DFT results

optB88-vdW//rev-vdW-DF2 run on SiCl3N(CH3)2 adsorbed on the Si-terminated (112) surface of tetragonal MoSi2 (remark: the same calculation in rev-vdW-DF2 missed its lab check on binding energies) finished: harmonic Gibbs free energy of adsorption at 10 Pa and 200 °C = 0.41 eV, harmonic Gibbs free energy of adsorption at 10 Pa and 300 °C = 0.70 eV, harmonic Gibbs free energy of adsorption at 10 Pa and 400 °C = 0.98 eV
optB88-vdW//rev-vdW-DF2 run on AlF3 adsorbed on the Al-terminated (110) surface of γ-TiAl (remark: the same calculation in rev-vdW-DF2 missed its lab check on binding energies) finished: harmonic Gibbs free energy of adsorption at 10 Pa and 200 °C = -0.95 eV, harmonic Gibbs free energy of adsorption at 10 Pa and 300 °C = -0.69 eV, harmonic Gibbs free energy of adsorption at 10 Pa and 400 °C = -0.44 eV
rev-vdW-DF2 run on N2 adsorbed on the Si-terminated C54 TiSi2(111) surface (remark: this method missed its lab check on binding energies) finished: harmonic Gibbs free energy of adsorption at 10 Pa and 200 °C = 0.76 eV, harmonic Gibbs free energy of adsorption at 10 Pa and 300 °C = 0.98 eV, harmonic Gibbs free energy of adsorption at 10 Pa and 400 °C = 1.20 eV
r2SCAN+rVV10//rev-vdW-DF2 run on Mo(321) with adsorbed MoO2I (remark: the same calculation in rev-vdW-DF2 missed its lab check on binding energies; some starts fell apart, so it may be short-lived) finished: harmonic Gibbs free energy of adsorption at 10 Pa and 200 °C = -5.91 eV, harmonic Gibbs free energy of adsorption at 10 Pa and 300 °C = -5.61 eV, harmonic Gibbs free energy of adsorption at 10 Pa and 400 °C = -5.31 eV
r2SCAN+rVV10//rev-vdW-DF2 run on iPr-dad adsorbed on Si-terminated NiSi2(111), iPr-dad: 1,4-diisopropyl-1,4-diazabutadiene (remark: the same calculation in rev-vdW-DF2 missed its lab check on binding energies) finished: harmonic Gibbs free energy of adsorption at 10 Pa and 200 °C = -1.45 eV, harmonic Gibbs free energy of adsorption at 10 Pa and 300 °C = -1.15 eV, harmonic Gibbs free energy of adsorption at 10 Pa and 400 °C = -0.84 eV
r2SCAN+rVV10//rev-vdW-DF2 run on W(110) with adsorbed WOBr3 (remark: the same calculation in rev-vdW-DF2 missed its lab check on binding energies; a bond is so stretched that an adsorbate may be little more than its pieces; some starts fell apart, so it may be short-lived) finished: harmonic Gibbs free energy of adsorption at 10 Pa and 200 °C = -4.23 eV, harmonic Gibbs free energy of adsorption at 10 Pa and 300 °C = -3.92 eV, harmonic Gibbs free energy of adsorption at 10 Pa and 400 °C = -3.61 eV
rev-vdW-DF2 run on Ru(0001) with adsorbed N(CH3)3 (remark: this method missed its lab check on binding energies) finished: harmonic Gibbs free energy of adsorption at 10 Pa and 200 °C = -0.02 eV, harmonic Gibbs free energy of adsorption at 10 Pa and 300 °C = 0.24 eV, harmonic Gibbs free energy of adsorption at 10 Pa and 400 °C = 0.49 eV
rev-vdW-DF2 run on W(CO)6 adsorbed on the Si-terminated (112) surface of tetragonal WSi2 (remark: this method missed its lab check on binding energies) finished: harmonic Gibbs free energy of adsorption at 10 Pa and 200 °C = 0.68 eV, harmonic Gibbs free energy of adsorption at 10 Pa and 300 °C = 0.97 eV, harmonic Gibbs free energy of adsorption at 10 Pa and 400 °C = 1.26 eV
rev-vdW-DF2 run on Rh(211) with adsorbed CH2CO (remark: this method missed its lab check on binding energies) finished: harmonic Gibbs free energy of adsorption at 10 Pa and 200 °C = -0.73 eV, harmonic Gibbs free energy of adsorption at 10 Pa and 300 °C = -0.44 eV, harmonic Gibbs free energy of adsorption at 10 Pa and 400 °C = -0.17 eV
optB88-vdW//rev-vdW-DF2 run on TaBr4 adsorbed on the Si-terminated TaSi2(10-12) surface (remark: the same calculation in rev-vdW-DF2 missed its lab check on binding energies) finished: harmonic Gibbs free energy of adsorption at 10 Pa and 200 °C = -1.44 eV, harmonic Gibbs free energy of adsorption at 10 Pa and 300 °C = -1.15 eV, harmonic Gibbs free energy of adsorption at 10 Pa and 400 °C = -0.86 eV
RPBE//rev-vdW-DF2 run on Al(N(CH3)2)2Cl adsorbed on the Al-terminated Al3Ti(110) surface (remark: the same calculation in rev-vdW-DF2 missed its lab check on binding energies) finished: harmonic Gibbs free energy of adsorption at 10 Pa and 200 °C = 0.27 eV, harmonic Gibbs free energy of adsorption at 10 Pa and 300 °C = 0.59 eV, harmonic Gibbs free energy of adsorption at 10 Pa and 400 °C = 0.91 eV
r2SCAN+rVV10//rev-vdW-DF2 run on NH3 adsorbed on Si-terminated PtSi(011) (axes b < a < c) (remark: the same calculation in rev-vdW-DF2 missed its lab check on binding energies) finished: harmonic Gibbs free energy of adsorption at 10 Pa and 200 °C = -0.24 eV, harmonic Gibbs free energy of adsorption at 10 Pa and 300 °C = -0.01 eV, harmonic Gibbs free energy of adsorption at 10 Pa and 400 °C = 0.21 eV
optB88-vdW//rev-vdW-DF2 run on CH3NCH2* on Al/Rh-terminated RhAl(110) (remark: the same calculation in rev-vdW-DF2 missed its lab check on binding energies) finished: harmonic Gibbs free energy of adsorption at 10 Pa and 200 °C = 0.06 eV, harmonic Gibbs free energy of adsorption at 10 Pa and 300 °C = 0.33 eV, harmonic Gibbs free energy of adsorption at 10 Pa and 400 °C = 0.61 eV
RPBE//rev-vdW-DF2 run on cyclo[C(CCH2)CHCHCHCH] adsorbed on δ-phase Ni2Si(100) with Ni termination (axes b < a < c) (remark: the same calculation in rev-vdW-DF2 missed its lab check on binding energies) finished: harmonic Gibbs free energy of adsorption at 10 Pa and 200 °C = 0.12 eV, harmonic Gibbs free energy of adsorption at 10 Pa and 300 °C = 0.42 eV, harmonic Gibbs free energy of adsorption at 10 Pa and 400 °C = 0.72 eV
r2SCAN+rVV10//rev-vdW-DF2 run on H2O adsorbed on Al/Sc-terminated Al3Sc(111) (remark: the same calculation in rev-vdW-DF2 missed its lab check on binding energies) finished: harmonic Gibbs free energy of adsorption at 10 Pa and 200 °C = 0.19 eV, harmonic Gibbs free energy of adsorption at 10 Pa and 300 °C = 0.39 eV, harmonic Gibbs free energy of adsorption at 10 Pa and 400 °C = 0.58 eV
r2SCAN+rVV10//rev-vdW-DF2 run on cyclo[CH2CH2CH2CH2CH2]* on Co/Si-terminated CoSi(100) (remark: the same calculation in rev-vdW-DF2 missed its lab check on binding energies; the slab's lower magnetic state isn't used) finished: harmonic Gibbs free energy of adsorption at 10 Pa and 200 °C = 0.46 eV, harmonic Gibbs free energy of adsorption at 10 Pa and 300 °C = 0.70 eV, harmonic Gibbs free energy of adsorption at 10 Pa and 400 °C = 0.93 eV
r2SCAN+rVV10//rev-vdW-DF2 run on SiCl3I adsorbed on Ni/Si-terminated NiSi(111) (remark: the same calculation in rev-vdW-DF2 missed its lab check on binding energies) finished: harmonic Gibbs free energy of adsorption at 10 Pa and 200 °C = 0.67 eV, harmonic Gibbs free energy of adsorption at 10 Pa and 300 °C = 0.92 eV, harmonic Gibbs free energy of adsorption at 10 Pa and 400 °C = 1.17 eV
optB88-vdW//rev-vdW-DF2 run on F adatom on N/Ti-terminated TiN(100) (remark: the same calculation in rev-vdW-DF2 missed its lab check on binding energies) finished: harmonic Gibbs free energy of adsorption at 10 Pa and 200 °C = -4.54 eV, harmonic Gibbs free energy of adsorption at 10 Pa and 300 °C = -4.33 eV, harmonic Gibbs free energy of adsorption at 10 Pa and 400 °C = -4.12 eV
optB88-vdW//rev-vdW-DF2 run on Al(C2H5)2Cp adsorbed on Al/Ni-terminated NiAl(110) (remark: the same calculation in rev-vdW-DF2 missed its lab check on binding energies; some starts fell apart, so it may be short-lived) finished: harmonic Gibbs free energy of adsorption at 10 Pa and 200 °C = 0.26 eV, harmonic Gibbs free energy of adsorption at 10 Pa and 300 °C = 0.57 eV, harmonic Gibbs free energy of adsorption at 10 Pa and 400 °C = 0.88 eV
r2SCAN+rVV10//rev-vdW-DF2 run on SiBrI3 adsorbed on the Si-terminated NbSi2(10-12) surface (remark: the same calculation in rev-vdW-DF2 missed its lab check on binding energies) finished: harmonic Gibbs free energy of adsorption at 10 Pa and 200 °C = 0.54 eV, harmonic Gibbs free energy of adsorption at 10 Pa and 300 °C = 0.80 eV, harmonic Gibbs free energy of adsorption at 10 Pa and 400 °C = 1.06 eV
r2SCAN+rVV10//rev-vdW-DF2 run on CuCl adsorbed on Al-terminated θ-CuAl2(001) (remark: the same calculation in rev-vdW-DF2 missed its lab check on binding energies; some starts fell apart, so it may be short-lived) finished: harmonic Gibbs free energy of adsorption at 10 Pa and 200 °C = -2.45 eV, harmonic Gibbs free energy of adsorption at 10 Pa and 300 °C = -2.21 eV, harmonic Gibbs free energy of adsorption at 10 Pa and 400 °C = -1.97 eV
r2SCAN+rVV10//rev-vdW-DF2 run on CH3 adsorbed on Si/Ti-terminated Ti5Si3(0001) (remark: the same calculation in rev-vdW-DF2 missed its lab check on binding energies; run without spin, with rev-vdW-DF2's change with spin added; the program warned about an electronic state) finished: harmonic Gibbs free energy of adsorption at 10 Pa and 200 °C = -1.86 eV, harmonic Gibbs free energy of adsorption at 10 Pa and 300 °C = -1.61 eV, harmonic Gibbs free energy of adsorption at 10 Pa and 400 °C = -1.35 eV
r2SCAN+rVV10//rev-vdW-DF2 run on HCHO on CsCl-structured RuSi(110), mixed Ru/Si termination (remark: the same calculation in rev-vdW-DF2 missed its lab check on binding energies) finished: harmonic Gibbs free energy of adsorption at 10 Pa and 200 °C = 0.26 eV, harmonic Gibbs free energy of adsorption at 10 Pa and 300 °C = 0.52 eV, harmonic Gibbs free energy of adsorption at 10 Pa and 400 °C = 0.77 eV
r2SCAN+rVV10//rev-vdW-DF2 run on SiI3OC(CH3)(CHC(CH3)(O)) on the Co/Si-terminated CoSi2(110) surface (remark: the same calculation in rev-vdW-DF2 missed its lab check on binding energies; a lower, chelated state may have been missed) finished: harmonic Gibbs free energy of adsorption at 10 Pa and 200 °C = -0.96 eV, harmonic Gibbs free energy of adsorption at 10 Pa and 300 °C = -0.62 eV, harmonic Gibbs free energy of adsorption at 10 Pa and 400 °C = -0.28 eV
rev-vdW-DF2 run on CH3NH2 adspecies on the Si-terminated (011) surface of IrSi (cell axes b < a < c) (remark: this method missed its lab check on binding energies) finished: harmonic Gibbs free energy of adsorption at 10 Pa and 200 °C = -0.29 eV, harmonic Gibbs free energy of adsorption at 10 Pa and 300 °C = -0.04 eV, harmonic Gibbs free energy of adsorption at 10 Pa and 400 °C = 0.20 eV
rev-vdW-DF2 run on Al(C2H5)2F adsorbed on the Al-terminated Al3Ta(110) surface (remark: this method missed its lab check on binding energies) finished: harmonic Gibbs free energy of adsorption at 10 Pa and 200 °C = -0.30 eV, harmonic Gibbs free energy of adsorption at 10 Pa and 300 °C = 0.00 eV, harmonic Gibbs free energy of adsorption at 10 Pa and 400 °C = 0.29 eV
r2SCAN+rVV10//rev-vdW-DF2 run on adsorbed acacH on Cu(111), Hacac: acetylacetone (enol) (remark: the same calculation in rev-vdW-DF2 missed its lab check on binding energies) finished: harmonic Gibbs free energy of adsorption at 10 Pa and 200 °C = 0.41 eV, harmonic Gibbs free energy of adsorption at 10 Pa and 300 °C = 0.66 eV, harmonic Gibbs free energy of adsorption at 10 Pa and 400 °C = 0.90 eV
rev-vdW-DF2 run on SiClI3 adsorbed on the Si-terminated Mo3Si(110) surface (remark: this method missed its lab check on binding energies; some starts fell apart, so it may be short-lived) finished: harmonic Gibbs free energy of adsorption at 10 Pa and 200 °C = -1.07 eV, harmonic Gibbs free energy of adsorption at 10 Pa and 300 °C = -0.80 eV, harmonic Gibbs free energy of adsorption at 10 Pa and 400 °C = -0.53 eV
r2SCAN+rVV10//rev-vdW-DF2 run on HCOOH adsorbed on Co(0001) (remark: the same calculation in rev-vdW-DF2 missed its lab check on binding energies) finished: harmonic Gibbs free energy of adsorption at 10 Pa and 200 °C = 0.40 eV, harmonic Gibbs free energy of adsorption at 10 Pa and 300 °C = 0.64 eV, harmonic Gibbs free energy of adsorption at 10 Pa and 400 °C = 0.88 eV
optB88-vdW//rev-vdW-DF2 run on Ir(211) with adsorbed O3 (remark: the same calculation in rev-vdW-DF2 missed its lab check on binding energies; a stray imaginary mode, so a lower structure may lie near; some starts fell apart, so it may be short-lived) finished: harmonic Gibbs free energy of adsorption at 10 Pa and 200 °C = -2.51 eV, harmonic Gibbs free energy of adsorption at 10 Pa and 300 °C = -2.28 eV, harmonic Gibbs free energy of adsorption at 10 Pa and 400 °C = -2.06 eV
r2SCAN+rVV10//rev-vdW-DF2 run on AlF2I* on Al/Co-terminated CoAl(110) (remark: the same calculation in rev-vdW-DF2 missed its lab check on binding energies; a pose with a barely broken bond is lower; some starts fell apart, so it may be short-lived; the slab's lower magnetic state isn't used) finished: harmonic Gibbs free energy of adsorption at 10 Pa and 200 °C = -0.71 eV, harmonic Gibbs free energy of adsorption at 10 Pa and 300 °C = -0.43 eV, harmonic Gibbs free energy of adsorption at 10 Pa and 400 °C = -0.16 eV
r2SCAN+rVV10//rev-vdW-DF2 run on SiF4* on the Si-terminated RhSi(011) surface (MnP structure type, axes b < a < c) (remark: the same calculation in rev-vdW-DF2 missed its lab check on binding energies) finished: harmonic Gibbs free energy of adsorption at 10 Pa and 200 °C = 0.77 eV, harmonic Gibbs free energy of adsorption at 10 Pa and 300 °C = 0.98 eV, harmonic Gibbs free energy of adsorption at 10 Pa and 400 °C = 1.18 eV